Calculated properties

DFT (r2SCAN) predicts that a substitutional C atom next to a substitutional Sb atom in Si-I (charge -1) (remark: such values missed their lab check; one k-point can split like atoms by about 0.3 eV; the frozen core may make Si's shifts 10 to 20% too large) has an initial-state Si 2p binding-energy shift from the perfect crystal (mean over 3 atoms 4.5 Å from the defect's centre) of -0.43 eV, an initial-state Si 2p binding-energy shift from the perfect crystal (mean over 2 atoms 4.7 Å from the defect's centre) of -0.29 eV and an initial-state Si 2p binding-energy shift from the perfect crystal (mean over 3 atoms 5.2 Å from the defect's centre) of -0.31 eV.